Computed values

r2SCAN meta-GGA gives Ga at the Mo position in VMoSe2Te2 (P3m1) (1 out of 4) (remark: doubtful: it includes the strain energy of another functional's geometry) a substitution energy of 2.5 eV.

rVV10 gives a two-dimensional (2D) nanosheet of AsSe2 (C2/m) (number of layers: 1) an electron affinity of 4.4 eV.